First-principles data

With HISS, we obtain for a P-for-O substitution in monoclinic HfO2 (4-fold Hf-coordinated O site, mean distance 2.20 Å, total magnetic moment 1 μB for q = +4 and 0 μB for q = +3) (remark: it has rearranged away from the named sites; one charge is never the lowest (negative U); an unsure charge correction; such values missed their lab check) a lattice relaxation energy in charge state +4, starting from the relaxed structure of charge state +3 of 1.03 eV, a S (q = +4, from the q = +3 geometry) of 27, a ħΩ (charge +4, +4/+3 configuration coordinate) of 31 meV, a lattice relaxation energy in charge state +3, starting from the relaxed structure of charge state +4 of 1.05 eV, a S (q = +3, from the q = +4 geometry) of 28 and a ħΩ (charge +3, +4/+3 configuration coordinate) of 31 meV.